Relaxed structures from a DFT study of the etch step (*C)2SiH2 + H(g) → (*C)SiH3 + *C• (H• breaking the Si-C back bond, from the Si side; once the site has reacted with 1 H2) on 4H-SiC(0001), with one H on each top Si atom

They can include metastable forms, forms that only their symmetry keeps from distorting, and reference structures, such as a clean host or a free molecule. Many lattices were held, and may come from another functional. Learned potentials proposed many of the starting structures, and made any amorphous part.

A slab (48 C, 27 H and 48 Si atoms, net moment 1 μB), relaxed in r2SCAN+rVV10 with the first 36 atoms held:
123
Lattice="10.6518 0 0 -5.3259 9.2248 0 0 0 25" pbc="T T F"
H 0 0 6
H 5.326 0 6
H 2.663 1.537 6
H 7.989 1.537 6
H 0 3.075 6
H 5.326 3.075 6
H -2.663 4.612 6
H 2.663 4.612 6
H 0 6.15 6
H 5.326 6.15 6
H -2.663 7.687 6
H 2.663 7.687 6
C 0 0 7.098
C 5.326 0 7.098
C 2.663 1.537 7.098
C 7.989 1.537 7.098
C 0 3.075 7.098
C 5.326 3.075 7.098
C -2.663 4.612 7.098
C 2.663 4.612 7.098
C 0 6.15 7.098
C 5.326 6.15 7.098
C -2.663 7.687 7.098
C 2.663 7.687 7.098
Si 3.551 0 7.729
Si 8.877 0 7.729
Si 0.888 1.537 7.729
Si 6.214 1.537 7.729
Si -1.775 3.075 7.729
Si 3.551 3.075 7.729
Si 0.888 4.612 7.729
Si 6.213 4.612 7.729
Si -1.775 6.15 7.729
Si 3.551 6.15 7.729
Si -4.438 7.687 7.729
Si 0.888 7.687 7.729
C 8.873 0.008 9.619
C 0.89 1.533 9.603
C 6.21 1.54 9.621
C -1.778 3.078 9.621
C 3.553 3.074 9.62
C 0.89 4.613 9.61
C 6.216 4.613 9.626
C -1.778 6.148 9.621
C 3.553 6.151 9.621
C 0.89 7.692 9.603
C 6.21 7.686 9.621
C -1.779 9.217 9.619
Si -0.002 0.004 10.241
Si 2.661 1.533 10.238
Si 0.006 3.066 10.226
Si 2.664 4.613 10.246
Si 0.006 6.159 10.226
Si 2.661 7.693 10.239
Si -0.001 9.222 10.241
Si 7.982 1.547 10.258
Si 5.328 3.077 10.26
Si 7.987 4.613 10.267
Si 5.329 6.148 10.261
Si -2.67 7.679 10.258
C -0.005 0.008 12.121
C 2.658 1.528 12.115
C 0.015 3.058 12.092
C 2.661 4.613 12.129
C 0.015 6.168 12.092
C 2.658 7.698 12.116
C -0.004 9.218 12.12
C 7.975 1.554 12.153
C 5.328 3.079 12.152
C -2.647 4.614 12.174
C 5.328 6.147 12.154
C -2.677 7.673 12.154
Si 4.428 1.525 12.745
Si -0.828 4.613 12.694
Si 4.428 7.701 12.747
Si 7.092 0.007 12.765
Si 9.757 1.544 12.76
Si 1.78 3.066 12.75
Si 7.098 3.095 12.83
Si 4.428 4.613 12.784
Si 7.097 6.132 12.832
Si 1.78 6.16 12.75
Si -0.894 7.682 12.758
Si -3.561 9.22 12.765
C -0.683 4.613 14.537
C 4.391 1.493 14.613
C 1.786 3.056 14.642
C 1.786 6.17 14.643
C 4.391 7.733 14.616
C 7.071 0.014 14.657
C 9.739 1.556 14.655
H -1.742 4.612 14.733
C 4.407 4.612 14.685
C -0.912 7.671 14.652
C -3.582 9.213 14.657
C 7.028 3.067 14.756
C 7.027 6.159 14.761
Si 10.621 0.01 15.264
Si 2.643 1.514 15.26
Si 7.967 1.541 15.305
Si 5.216 3.009 15.295
Si 0.026 3.061 15.256
Si 2.632 4.613 15.273
Si 0.025 6.166 15.255
Si 5.214 6.215 15.298
Si -2.683 7.686 15.302
Si 2.642 7.712 15.261
Si -0.031 9.217 15.261
Si 7.357 4.611 15.797
H 0.004 3.1 16.744
H -2.126 4.606 16.71
H -0.001 6.127 16.744
H 5.283 0.008 16.751
H 2.662 1.523 16.75
H 8.007 1.489 16.795
H 5.077 2.862 16.767
H 2.592 4.612 16.761
H 6.258 4.604 16.798
H 5.072 6.354 16.772
H -2.636 7.741 16.793
H 2.657 7.707 16.751
H 5.285 9.217 16.755
H -3.634 6.415 18.285

A slab (48 C, 27 H and 48 Si atoms, net moment 1 μB), relaxed in r2SCAN+rVV10 with the first 36 atoms held:
123
Lattice="10.6518 0 0 -5.3259 9.2248 0 0 0 25" pbc="T T F"
H 0 0 6
H 5.326 0 6
H 2.663 1.537 6
H 7.989 1.537 6
H 0 3.075 6
H 5.326 3.075 6
H -2.663 4.612 6
H 2.663 4.612 6
H 0 6.15 6
H 5.326 6.15 6
H -2.663 7.687 6
H 2.663 7.687 6
C 0 0 7.098
C 5.326 0 7.098
C 2.663 1.537 7.098
C 7.989 1.537 7.098
C 0 3.075 7.098
C 5.326 3.075 7.098
C -2.663 4.612 7.098
C 2.663 4.612 7.098
C 0 6.15 7.098
C 5.326 6.15 7.098
C -2.663 7.687 7.098
C 2.663 7.687 7.098
Si 3.551 0 7.729
Si 8.877 0 7.729
Si 0.888 1.537 7.729
Si 6.214 1.537 7.729
Si -1.775 3.075 7.729
Si 3.551 3.075 7.729
Si 0.888 4.612 7.729
Si 6.213 4.612 7.729
Si -1.775 6.15 7.729
Si 3.551 6.15 7.729
Si -4.438 7.687 7.729
Si 0.888 7.687 7.729
C 8.873 0.008 9.619
C 0.89 1.533 9.604
C 6.21 1.539 9.621
C -1.777 3.077 9.621
C 3.554 3.074 9.619
C 0.89 4.612 9.611
C 6.217 4.613 9.626
C -1.777 6.148 9.621
C 3.553 6.151 9.619
C 0.89 7.692 9.604
C 6.21 7.686 9.621
C -1.779 9.217 9.619
Si -0.002 0.004 10.241
Si 2.662 1.533 10.238
Si 0.006 3.067 10.228
Si 2.665 4.612 10.245
Si 0.006 6.158 10.228
Si 2.662 7.692 10.238
Si -0.002 9.221 10.241
Si 7.982 1.546 10.258
Si 5.329 3.078 10.259
Si -2.663 4.613 10.266
Si 5.328 6.148 10.259
Si -2.67 7.679 10.258
C -0.005 0.008 12.121
C 2.661 1.529 12.115
C 0.015 3.058 12.096
C 2.662 4.613 12.129
C 0.015 6.167 12.096
C 2.66 7.697 12.115
C -0.005 9.217 12.121
C 7.976 1.554 12.153
C 5.328 3.079 12.15
C -2.644 4.613 12.172
C 5.327 6.146 12.15
C -2.676 7.672 12.152
Si 4.431 1.526 12.747
Si 1.781 3.066 12.75
Si -0.827 4.613 12.7
Si 1.782 6.159 12.75
Si 4.431 7.699 12.747
Si 7.092 0.004 12.762
Si 9.757 1.544 12.762
Si 7.098 3.096 12.827
Si 4.429 4.613 12.783
Si 7.097 6.129 12.827
Si -0.895 7.681 12.762
Si -3.56 9.221 12.762
C 7.071 0.007 14.65
C 4.399 1.499 14.619
C 1.786 3.058 14.641
C -0.691 4.613 14.553
C 1.787 6.167 14.641
C 4.399 7.727 14.619
C -3.58 9.217 14.65
C 9.737 1.554 14.66
C 7.026 3.069 14.748
H -1.761 4.615 14.708
C 4.407 4.612 14.686
C 7.025 6.156 14.747
C -0.915 7.671 14.659
Si 10.625 0.008 15.262
Si 2.645 1.516 15.258
Si 7.96 1.537 15.301
Si 5.225 3.023 15.297
Si 0.026 3.056 15.261
Si 2.632 4.612 15.272
Si 0.027 6.169 15.26
Si 5.225 6.203 15.296
Si -2.691 7.687 15.302
Si 2.646 7.709 15.258
Si -0.027 9.217 15.262
Si 7.445 4.613 15.873
H 2.659 1.52 16.748
H -2.141 3.751 16.689
H -2.142 5.47 16.695
H 2.659 7.705 16.748
H 5.295 0.012 16.752
H 7.984 1.451 16.789
H 5.09 2.893 16.771
H 0.039 3.088 16.751
H 2.593 4.613 16.762
H 0.038 6.138 16.75
H 5.09 6.333 16.77
H -2.666 7.772 16.788
H 5.295 9.215 16.752
H 6.361 4.615 16.882

A slab (48 C, 27 H and 48 Si atoms, net moment 1 μB), relaxed in r2SCAN+rVV10 with the first 36 atoms held:
123
Lattice="10.6518 0 0 -5.3259 9.2248 0 0 0 25" pbc="T T F"
H 0 0 6
H 5.326 0 6
H 2.663 1.537 6
H 7.989 1.537 6
H 0 3.075 6
H 5.326 3.075 6
H -2.663 4.612 6
H 2.663 4.612 6
H 0 6.15 6
H 5.326 6.15 6
H -2.663 7.687 6
H 2.663 7.687 6
C 0 0 7.098
C 5.326 0 7.098
C 2.663 1.537 7.098
C 7.989 1.537 7.098
C 0 3.075 7.098
C 5.326 3.075 7.098
C -2.663 4.612 7.098
C 2.663 4.612 7.098
C 0 6.15 7.098
C 5.326 6.15 7.098
C -2.663 7.687 7.098
C 2.663 7.687 7.098
Si 3.551 0 7.729
Si 8.877 0 7.729
Si 0.888 1.537 7.729
Si 6.214 1.537 7.729
Si -1.775 3.075 7.729
Si 3.551 3.075 7.729
Si 0.888 4.612 7.729
Si 6.213 4.612 7.729
Si -1.775 6.15 7.729
Si 3.551 6.15 7.729
Si -4.438 7.687 7.729
Si 0.888 7.687 7.729
C 8.878 0.001 9.606
C 0.888 1.539 9.608
C 6.21 1.537 9.614
C -1.778 3.081 9.622
C 3.548 3.074 9.608
C 0.888 4.616 9.613
C 6.217 4.614 9.625
C -1.778 6.149 9.626
C 3.561 6.15 9.623
C -4.437 7.687 9.624
C 0.888 7.69 9.61
C -1.781 9.215 9.626
Si -0.001 0.004 10.237
Si 2.662 1.536 10.239
Si 7.989 1.536 10.235
Si 0.002 3.075 10.236
Si 5.32 3.076 10.238
Si 2.665 4.613 10.238
Si 0.001 6.157 10.241
Si 2.664 7.69 10.234
Si -0.004 9.223 10.246
Si -2.665 4.618 10.272
Si 5.34 6.15 10.269
Si -2.671 7.674 10.275
C -0.003 0.01 12.113
C 5.319 0 12.13
C 2.662 1.537 12.116
C 7.99 1.532 12.107
C 0.008 3.073 12.109
C 5.314 3.08 12.112
C 2.663 4.614 12.115
C 0.003 6.162 12.117
C 2.663 7.694 12.106
C -2.655 4.612 12.187
C 5.347 6.152 12.174
C -2.677 7.666 12.183
Si -0.892 1.546 12.749
Si 1.778 3.076 12.748
Si 7.09 3.058 12.745
Si -0.853 4.614 12.75
Si 1.782 6.158 12.738
Si 4.432 7.704 12.744
Si 1.766 0.009 12.754
Si 7.097 0.003 12.751
Si 4.432 1.542 12.757
Si 4.433 4.615 12.76
Si -0.891 7.689 12.78
Si 7.112 6.118 12.903
C 1.744 0.049 14.629
C -0.901 1.561 14.645
C 6.963 2.874 14.573
C 1.778 3.087 14.637
C -0.765 4.619 14.619
C 4.415 4.631 14.646
C 1.784 6.167 14.613
C 4.395 7.743 14.612
C 1.754 9.223 14.64
C 4.407 1.542 14.651
C -0.907 7.7 14.681
H -1.819 4.539 14.883
C 7.033 6.208 14.907
Si 2.642 7.703 15.248
Si 5.316 0.022 15.274
Si 10.629 0.023 15.253
Si 7.985 1.52 15.276
Si 2.642 1.563 15.263
Si 0.021 3.07 15.267
Si 5.279 3.09 15.275
Si 2.641 4.629 15.252
Si 0.035 6.178 15.275
Si 5.194 6.215 15.29
Si -2.685 7.8 15.308
Si -3.013 5.337 16.529
H 7.759 3.868 16.581
H 2.624 4.633 16.742
H 0.222 6.203 16.748
H 4.909 6.253 16.745
H 2.651 7.694 16.738
H 5.31 9.223 16.743
H 5.336 0.04 16.764
H 7.986 1.504 16.764
H 2.631 1.558 16.753
H 0.022 3.061 16.757
H 5.288 3.093 16.765
H -2.66 7.993 16.786
H -1.691 5.86 16.916
H 6.735 5.74 17.624

A slab (48 C, 27 H and 48 Si atoms, net moment 1 μB), relaxed in r2SCAN+rVV10 with the first 36 atoms held:
123
Lattice="10.6518 0 0 -5.3259 9.2248 0 0 0 25" pbc="T T F"
H 0 0 6
H 5.326 0 6
H 2.663 1.537 6
H 7.989 1.537 6
H 0 3.075 6
H 5.326 3.075 6
H -2.663 4.612 6
H 2.663 4.612 6
H 0 6.15 6
H 5.326 6.15 6
H -2.663 7.687 6
H 2.663 7.687 6
C 0 0 7.098
C 5.326 0 7.098
C 2.663 1.537 7.098
C 7.989 1.537 7.098
C 0 3.075 7.098
C 5.326 3.075 7.098
C -2.663 4.612 7.098
C 2.663 4.612 7.098
C 0 6.15 7.098
C 5.326 6.15 7.098
C -2.663 7.687 7.098
C 2.663 7.687 7.098
Si 3.551 0 7.729
Si 8.877 0 7.729
Si 0.888 1.537 7.729
Si 6.214 1.537 7.729
Si -1.775 3.075 7.729
Si 3.551 3.075 7.729
Si 0.888 4.612 7.729
Si 6.213 4.612 7.729
Si -1.775 6.15 7.729
Si 3.551 6.15 7.729
Si -4.438 7.687 7.729
Si 0.888 7.687 7.729
C 8.873 0.008 9.619
C 0.89 1.532 9.603
C 6.21 1.539 9.621
C -1.777 3.077 9.622
C 3.553 3.074 9.62
C 0.89 4.612 9.611
C 6.216 4.612 9.626
C -1.777 6.147 9.621
C 3.553 6.151 9.62
C 0.89 7.692 9.603
C 6.21 7.685 9.621
C -1.779 9.217 9.619
Si -0.001 0.003 10.241
Si 2.661 1.532 10.238
Si 0.006 3.066 10.226
Si 2.664 4.612 10.246
Si 0.006 6.158 10.226
Si 2.661 7.692 10.239
Si -0.001 9.221 10.241
Si 7.982 1.546 10.258
Si 5.329 3.077 10.26
Si 7.988 4.612 10.267
Si 5.329 6.147 10.26
Si -2.67 7.678 10.258
C -0.004 0.007 12.121
C 2.659 1.527 12.116
C 0.015 3.057 12.092
C 2.662 4.612 12.13
C 0.016 6.167 12.092
C 2.659 7.697 12.116
C -0.004 9.217 12.12
C 7.976 1.553 12.154
C 5.328 3.078 12.153
C -2.647 4.612 12.174
C 5.328 6.146 12.153
C -2.676 7.671 12.154
Si 4.428 1.524 12.745
Si -0.828 4.612 12.694
Si 4.429 7.7 12.746
Si 7.092 0.006 12.764
Si 9.758 1.544 12.76
Si 1.78 3.065 12.75
Si 7.098 3.094 12.831
Si 4.429 4.612 12.784
Si 7.098 6.13 12.831
Si 1.781 6.159 12.751
Si -0.894 7.68 12.758
Si -3.56 9.219 12.764
C -0.682 4.612 14.537
C 4.392 1.491 14.614
C 1.787 3.056 14.644
C 1.788 6.169 14.645
C 4.392 7.732 14.615
C 7.071 0.013 14.657
C 9.74 1.555 14.655
H -1.739 4.618 14.738
C 4.408 4.612 14.686
C -0.91 7.669 14.653
C -3.581 9.213 14.657
C 7.028 3.067 14.757
C 7.028 6.156 14.759
Si 10.621 0.008 15.263
Si 2.644 1.514 15.259
Si 7.968 1.541 15.304
Si 5.216 3.008 15.295
Si 0.026 3.06 15.256
Si 2.633 4.612 15.273
Si 0.027 6.164 15.254
Si 5.215 6.215 15.299
Si -2.683 7.684 15.297
Si 2.644 7.713 15.26
Si -0.03 9.216 15.261
Si 7.355 4.611 15.799
H 2.663 1.523 16.75
H 0.001 3.104 16.745
H -2.127 4.601 16.709
H -0.001 6.123 16.742
H 5.284 0.004 16.751
H 8.009 1.488 16.793
H 5.074 2.863 16.766
H 2.594 4.611 16.762
H 6.256 4.609 16.8
H 5.074 6.357 16.771
H -2.649 7.721 16.798
H 2.661 7.707 16.75
H 5.286 9.216 16.753
H -3.209 6.685 18.265

A slab (48 C, 27 H and 48 Si atoms, net moment 1 μB), relaxed in r2SCAN+rVV10 with the first 36 atoms held:
123
Lattice="10.6518 0 0 -5.3259 9.2248 0 0 0 25" pbc="T T F"
H 0 0 6
H 5.326 0 6
H 2.663 1.537 6
H 7.989 1.537 6
H 0 3.075 6
H 5.326 3.075 6
H -2.663 4.612 6
H 2.663 4.612 6
H 0 6.15 6
H 5.326 6.15 6
H -2.663 7.687 6
H 2.663 7.687 6
C 0 0 7.098
C 5.326 0 7.098
C 2.663 1.537 7.098
C 7.989 1.537 7.098
C 0 3.075 7.098
C 5.326 3.075 7.098
C -2.663 4.612 7.098
C 2.663 4.612 7.098
C 0 6.15 7.098
C 5.326 6.15 7.098
C -2.663 7.687 7.098
C 2.663 7.687 7.098
Si 3.551 0 7.729
Si 8.876 0 7.729
Si 0.888 1.537 7.729
Si 6.214 1.537 7.729
Si -1.775 3.075 7.729
Si 3.551 3.075 7.729
Si 0.888 4.612 7.729
Si 6.214 4.612 7.729
Si -1.775 6.15 7.729
Si 3.551 6.15 7.729
Si -4.438 7.687 7.729
Si 0.888 7.687 7.729
C 8.871 0.009 9.626
C 0.888 1.534 9.61
C 6.215 1.538 9.624
C 3.561 3.074 9.623
C 8.874 3.077 9.626
C 0.888 4.609 9.612
C 6.217 4.611 9.625
C -1.778 6.144 9.622
C 3.549 6.151 9.608
C 0.888 7.687 9.608
C 6.211 7.688 9.614
C -1.774 9.224 9.607
Si 10.648 0.001 10.246
Si 2.664 1.535 10.234
Si 0.001 3.069 10.24
Si 2.665 4.612 10.238
Si 0.002 6.15 10.235
Si 5.321 6.149 10.239
Si -2.663 7.689 10.235
Si 2.662 7.688 10.239
Si -0.001 9.221 10.237
Si 7.981 1.55 10.274
Si 5.34 3.074 10.27
Si 7.987 4.607 10.272
C 10.645 0 12.13
C 2.663 1.53 12.106
C 0.004 3.063 12.116
C 2.664 4.611 12.114
C 5.315 6.145 12.113
C 0.008 6.152 12.109
C -2.662 7.692 12.109
C 2.662 7.687 12.116
C -0.003 9.215 12.114
C 7.975 1.559 12.183
C 5.347 3.073 12.175
C -2.655 4.613 12.187
Si 4.432 1.522 12.745
Si 1.782 3.068 12.736
Si -0.854 4.612 12.75
Si 1.777 6.148 12.748
Si 7.09 6.166 12.747
Si -0.892 7.678 12.749
Si 9.761 1.536 12.779
Si 4.433 4.61 12.76
Si 4.432 7.683 12.757
Si -3.555 9.222 12.751
Si 1.766 9.216 12.754
Si 7.112 3.107 12.905
C 1.754 0.001 14.64
C 4.394 1.482 14.615
C 1.784 3.057 14.611
C -0.767 4.605 14.619
C 4.415 4.594 14.645
C 1.777 6.136 14.637
C 6.962 6.35 14.576
C -0.9 7.664 14.645
C 1.745 9.174 14.629
C 9.745 1.524 14.68
C 4.406 7.683 14.651
C 7.032 3.013 14.909
H -1.822 4.678 14.882
Si 2.641 1.521 15.248
Si 7.969 1.422 15.308
Si 0.036 3.046 15.274
Si 5.193 3.011 15.29
Si 2.64 4.594 15.252
Si 5.277 6.135 15.277
Si 0.019 6.153 15.267
Si -2.665 7.704 15.277
Si 2.642 7.66 15.262
Si -0.022 9.202 15.253
Si 5.316 9.202 15.273
Si 7.636 3.879 16.533
H -2.931 5.35 16.585
H 5.312 0.002 16.743
H 2.646 1.533 16.738
H 0.225 3.02 16.747
H 4.91 2.981 16.745
H 2.624 4.588 16.741
H 7.999 1.231 16.786
H 5.275 6.135 16.767
H 0.017 6.163 16.758
H -2.663 7.719 16.765
H 2.632 7.666 16.752
H 5.335 9.183 16.763
H -1.681 3.382 16.908
H 6.749 3.453 17.633

A slab (48 C, 27 H and 48 Si atoms, net moment 1 μB), relaxed in r2SCAN+rVV10 with the first 36 atoms held:
123
Lattice="10.6518 0 0 -5.3259 9.2248 0 0 0 25" pbc="T T F"
H 0 0 6
H 5.326 0 6
H 2.663 1.537 6
H 7.989 1.537 6
H 0 3.075 6
H 5.326 3.075 6
H -2.663 4.612 6
H 2.663 4.612 6
H 0 6.15 6
H 5.326 6.15 6
H -2.663 7.687 6
H 2.663 7.687 6
C 0 0 7.098
C 5.326 0 7.098
C 2.663 1.537 7.098
C 7.989 1.537 7.098
C 0 3.075 7.098
C 5.326 3.075 7.098
C -2.663 4.612 7.098
C 2.663 4.612 7.098
C 0 6.15 7.098
C 5.326 6.15 7.098
C -2.663 7.687 7.098
C 2.663 7.687 7.098
Si 3.551 0 7.729
Si 8.877 0 7.729
Si 0.888 1.537 7.729
Si 6.214 1.537 7.729
Si -1.775 3.075 7.729
Si 3.551 3.075 7.729
Si 0.888 4.612 7.729
Si 6.213 4.612 7.729
Si -1.775 6.15 7.729
Si 3.551 6.15 7.729
Si -4.438 7.687 7.729
Si 0.888 7.687 7.729
C 8.878 0.002 9.607
C 0.888 1.539 9.608
C 6.21 1.537 9.614
C -1.778 3.081 9.622
C 3.548 3.074 9.609
C 0.888 4.617 9.612
C 6.217 4.614 9.626
C -1.778 6.149 9.626
C 3.561 6.151 9.623
C -4.437 7.687 9.624
C 0.888 7.691 9.61
C -1.781 9.216 9.626
Si 0 0.004 10.237
Si 2.662 1.537 10.238
Si 7.989 1.536 10.234
Si 0.002 3.076 10.235
Si 5.32 3.076 10.239
Si 2.665 4.613 10.237
Si 0.001 6.157 10.24
Si 2.664 7.691 10.234
Si -0.004 9.223 10.245
Si -2.665 4.618 10.272
Si 5.34 6.151 10.27
Si -2.67 7.675 10.274
C -0.003 0.01 12.113
C 5.32 0.001 12.13
C 2.662 1.538 12.115
C 7.99 1.533 12.107
C 0.008 3.074 12.108
C 5.315 3.081 12.112
C 2.663 4.615 12.114
C 0.004 6.163 12.116
C 2.663 7.695 12.105
C -2.654 4.612 12.186
C 5.347 6.152 12.174
C -2.676 7.666 12.183
Si 7.097 0.004 12.749
Si -0.891 1.547 12.748
Si 1.778 3.078 12.747
Si 7.09 3.059 12.745
Si -0.853 4.614 12.749
Si 1.782 6.159 12.736
Si 4.432 7.704 12.744
Si 1.767 0.009 12.753
Si 4.433 1.543 12.756
Si 4.432 4.616 12.76
Si -0.891 7.69 12.78
Si 7.112 6.119 12.903
C 7.08 0.001 14.639
C 1.746 0.051 14.629
C -0.9 1.561 14.643
C 6.963 2.876 14.572
C 1.778 3.09 14.637
C -0.765 4.62 14.617
C 4.415 4.632 14.645
C 1.784 6.17 14.61
C 4.395 7.744 14.613
C 4.408 1.543 14.651
C -0.906 7.701 14.681
H -1.82 4.546 14.88
C 7.033 6.211 14.906
Si 2.642 7.706 15.247
Si 5.316 0.024 15.274
Si 10.631 0.024 15.251
Si 7.987 1.523 15.274
Si 2.643 1.566 15.262
Si 0.02 3.072 15.267
Si 5.279 3.091 15.275
Si 2.641 4.632 15.252
Si 0.036 6.179 15.274
Si 5.194 6.215 15.289
Si -2.683 7.802 15.308
Si -3.012 5.342 16.527
H 7.747 3.872 16.57
H 2.624 4.637 16.741
H 0.224 6.203 16.748
H 4.912 6.249 16.745
H 2.647 7.697 16.736
H 5.312 9.223 16.742
H 5.338 0.044 16.763
H 7.983 1.515 16.763
H 2.635 1.56 16.752
H 0.016 3.063 16.757
H 5.289 3.091 16.764
H -2.658 7.991 16.787
H -1.685 5.856 16.909
H 6.741 5.742 17.627
